[DFT (PBEsol)] cubic Rh (Fm-3m, #225), atomic O adsorbate on the (111)-oriented surface, unreconstructed vicinal (557), A-type steps, 13.1 Å terraces, one O per 8.0 Å of step, O in an hcp site at the step, bound to 2 edge and 1 terrace Rh atoms: vertical distance above the unrelaxed step edge = 1.14 Å, lateral offset from the unrelaxed step edge toward the lower terrace = -0.66 Å, closest O-Rh contact = 1.95 Å
[DFT (PBEsol)] In_6 on clean α-Al₂O₃(0001), lowest total energy among the structures sampled, no cluster-surface reaction (remark: the same calculation in r2SCAN+rVV10 missed its lab check): average adatom–adatom binding energy per atom of the cluster, isolated-adatom reference (positive = attractive) = 0.66 eV, dissociation energy for loss of one atom as an isolated adatom = 1.01 eV, average binding energy per atom of the supported cluster, free-atom reference (positive = bound) = 2.29 eV, dissociation energy into adsorbed 4-atom and 2-atom clusters = 0.82 eV, dissociation energy into adsorbed 3-atom and 3-atom clusters = 1.66 eV
[transition-state theory with Eckart tunneling on PW6B95-D3(BJ)//ωB97X-D3(BJ)] gas-phase formation of CrH(O)₂Cl and BH₂Cl from CrO₂Cl₂ and BH₃ via ligand exchange (remark: not checked against measurements; overstated, as the saddle lies below the reactants): log10 rate constant (cm3 molecule-1 s-1, 100 °C, high-P limit) = -11.1, log10 rate constant (cm3 molecule-1 s-1, 200 °C, high-P limit) = -11.5, log10 rate constant (cm3 molecule-1 s-1, 300 °C, high-P limit) = -11.7, log10 rate constant (cm3 molecule-1 s-1, 400 °C, high-P limit) = -11.9
[r2SCAN+rVV10] amorphous ZrSiO4, reaction Zr-O + H2O → Zr-OH + H-O of one molecule with one Zr-O bond, at one 2.09 Å bond picked for a low transition state, with the attacked Zr bonded to 5 O, and the leaving O to 3 Zr at angles of 98° and 149° to the bond, at the transition state (remark: a learned potential made the glass; other bonds change too; the attacked bond doesn't fully break): magnitude of the imaginary frequency with all other glass atoms fixed = 796 cm-1, d(Zr–O) between the attacked and leaving atoms = 2.24 Å, Zr–O_mol distance at the attacked Zr = 2.48 Å, distance between the O of the molecule and the transferred H = 1.19 Å, d(O_leaving–H_transferred) = 1.28 Å
[PBEsol on r2SCAN+rVV10 geometries] unsupported 5-cation-layer (111) slab cleaved from ferroelectric o-ZrO₂ (Pca21), polar axis along c, 6 H₂O adsorbed on each surface per 46 Å² cell (remark: not checked against measurements): energy of the uncleaved crystal above the bulk monoclinic phase (space group P21/c) = 52.3 meV per cation
[r2SCAN meta-GGA] 4H polytype of SiC (P6₃mc) with boron substituted for 6.25% of its silicon atoms (3.0×10²¹ dopants per cm³), periodic neutral impurity centers of 3m symmetry, hexagonal site with a first shell of 4 C, pristine r2SCAN lattice vectors, non-SOC calculation (remark: the same calculation in HSE06 missed its lab check; another form is close in energy, and other methods may prefer it): computed bandgap shift of the undoped host with the same number of holes and a uniform compensating background = 0.074 eV, m*_opt (undoped host + jellium, same hole concentration) = 1.14 m_0, bare plasma energy of the undoped host with the same number of holes in jellium = 1.91 eV
[DD-PBE0] interstitial O₂ in amorphous InGaZnO_x (In:Ga:Zn = 1:4:1), at a site beside a void where it rests at charge 0 as a triplet O2 molecule, with O bonded to Zn at 2.37 Å, and O bonded to Zn at 2.50 Å (remark: a learned potential made the glass; not checked against measurements, and a related check on crystals missed; one site in one model): correlation energy U including structural relaxation = 0.71 eV
[r2SCAN meta-GGA] boundary in a bicrystal of WC-type TaN twinned on (0001): minimum N-N distance = 2.85 Å, smallest distance between an nitrogen atom and any tantalum atom = 2.21 Å, minimum Ta-Ta distance = 2.88 Å
[ωB97M-V//ωB97X-D3(BJ)] reaction BCl(OH)⁺(g) → B(OH)(g) + Cl⁺(g) (remark: not checked against measurements): dissociation energy at 0 K = 9.08 eV
[DFT (PBEsol)] Sn-doped Σ9 (221)[1-10] symmetric tilt grain boundary of fcc Au, solute coverage of one atom per 0.77 nm² (remark: only its sign in r2SCAN was checked against measurements): Δ(2γ_int) per solute atom in the Rice-Wang model, solute at its most stable site on either fracture surface (negative = embrittling) = -0.64 eV
[ωB97M-V//ωB97X-D3(BJ)] formation of a rearranged Si(O)H⁺ ion via e⁻ + Si(O)HBr → Si(O)H⁺ + Br + 2e⁻ in the gas phase (remark: not checked against measurements): 0 K thermochemical threshold energy = 9.70 eV
[r2SCAN-D4/SMD//B3LYP-D4 with no outer waters] aqueous conversion of [Ni(C4H4O5)(H2O)5] (octahedral, triplet, ligand bound by 1 carboxyl O, protonated at alcohol O) to [Ni(C4H4O5)(H2O)4] (octahedral, triplet, ligand bound by 1 alcohol OH and 1 carboxyl O, protonated at coordinated alcohol O), balanced by liquid water; ligand, in any protonation state: L-malate (remark: not checked against measurements): ΔG° at 25 °C = 10.7 kJ/mol
[CCSD(T)//ωB97X-D3(BJ)] gas-phase dissociative electron attachment e⁻ + BHMe → BMe + H⁻ (remark: not checked against measurements): 0 K thermochemical threshold energy = 2.32 eV
[transition-state theory on rev-vdW-DF2//r2SCAN+rVV10] bare tungsten(110), tetrakis(tert-butoxo)hafnium adsorbed on a full inhibitor layer of trimethoxy(propyl)silane (bound by Si(nPr)(OMe)3 → SiC5H13O2* + CH2O* + ½ H2; 2.0 per nm²), 10 Pa gas pressure, 1.48 nm² cell (remark: not checked against measurements; with estimated vibrations): log10 of the equilibrium site occupancy (fraction of sites) by the intact molecule at 250 °C, neglecting reactions = -9.2
[ωB97M-V//ωB97X-D3(BJ)] gaseous SbBr2(NH2), name: amidodibromoantimony (remark: not checked against measurements): vertical IE = 9.80 eV, adiabatic ionization energy = 9.21 eV, VEA = 0.30 eV, AEA = 1.83 eV, VDE of the anion = 3.06 eV
[PBE0-D3(BJ)//ωB97X-D3(BJ)] gaseous TiClI, name: chloroiodotitanium (remark: not checked against measurements; probably a little low, as the bonds to iodine come out too short): VEA = 1.37 eV
[r2SCAN meta-GGA] amorphous In-Ga oxide (In:Ga = 1:1), In atom (bonded to 5 O; 3.76 Å from the defect) at an O vacancy (charge +2; the missing O was bonded to 1 In and 2 Ga; nearest metals Ga at 1.9 Å, In at 2.5 Å, Ga at 2.7 Å, In at 3.4 Å and Ga at 3.5 Å) (remark: not checked against measurements; a learned potential made the glass; includes a lasting rearrangement of the glass; without the cell's charged background, about 0.2 eV higher per unit of positive charge; with the core hole its sign may differ): initial-state chemical shift of the In 1s binding energy from its mean in the defect-free film = 0.04 eV, In 1s binding energy shift in the initial-state approximation, relative to the same atom without the defect = -0.29 eV
[r2SCAN meta-GGA] amorphous In-Ga-Zn-O (In:Ga:Zn = 2:1:1), interstitial H (charge -1) (remark: not checked against measurements; a learned potential made the glass; without the cell's charged background, about 0.2 eV higher per unit of positive charge; with the core hole its sign may differ; some sites include a lasting rearrangement of the glass; most sites probably have a lower form): initial-state ΔEB(O 1s) (mean for the defect's O neighbors within 4 Å, referenced to the same atoms in the defect-free cell, averaged over 27 sites) = -0.10 eV, initial-state ΔEB(O 1s) (mean for the defect's O neighbors within 4 Å, referenced to the same atoms in the defect-free cell, lowest of 27 sites) = -0.21 eV, initial-state O 1s ⟨EB(with defect) − EB(without defect)⟩ over the same O atoms within 4 Å of the defect (maximum of 27 sites) = 0.16 eV
[r2SCAN-D4//ωB97X-D3(BJ)] gas-phase reaction MoOCl4 + Si(NH2)(OSiH3)3 → Mo(NHSi(OSiH3)3)(OH)Cl4, second reactant: a molecular model of an amino group on oxide; surface modeled: silicon oxynitride (remark: not checked against measurements): enthalpy change of the reaction at 298 K = 45.6 kJ/mol
[HSE06 hybrid DFT] monoclinic Ga₂O₃, As-on-O substitution, oxygen site having 3 gallium neighbours, mean distance 1.91 Å, excess of spin-up over spin-down worth 0 μB at charge +1 and 1 μB at charge 0, charge +1 relaxed to a metastable form (remark: a lower electronic state was found; one charge is never the lowest (negative U); the host also self-traps holes; such energies were too low in their lab check): classical (Franck-Condon) emission energy for radiative hole capture at charge 0 = 1.18 eV
[PBE0-D3(BJ)//ωB97X-D3(BJ)] reaction SnClBr(g) + e⁻ → SnBr⁺(g) + Cl(g) + 2e⁻ (remark: not checked against measurements): 0 K thermochemical threshold energy = 10.99 eV
[r2SCAN + T-matrix and Boltzmann transport] beta-Si3N4 (P63/m), Se on N's site, 2c (on the threefold axis) N site, charge +1, no free-carrier scattering, 1e20 defects/cm³, averaged over directions (remark: this method missed its lab check on dopants that give free carriers; the defect's scattering is probably a little low; this method makes the pure crystal's conductivity far too high): κ_lat at 300 K with boundary scattering (L = 20 nm) = 18.5 W/m-K, κ_lat at 300 K with boundary scattering (L = 100 nm) = 35.8 W/m-K, κ_lat at 300 K with boundary scattering (L = 1000 nm) = 57.4 W/m-K
[r2SCAN meta-GGA] cubic InSb (F-43m, #216), coherent twin interface on the (111) plane, rotational twin: expansion normal to the fault plane = 0.007 Å, electron potential-energy step across the fault, towards the cation face = 0.000 eV
[ωB97M-V//r2SCAN+rVV10] 3-hexyne adsorbed on α-cristobalite SiO2(101) with 2.4 OSiMe3 and 2.4 OH per nm², coverage 0.61 per nm², reacted: C7H13 (with CH3 from the surface, on Si) (remark: not checked against measurements; one of several forms of this termination; other products may be lower): adsorption energy with surface reaction, referenced to the gas-phase molecule (exothermic negative) = -1.61 eV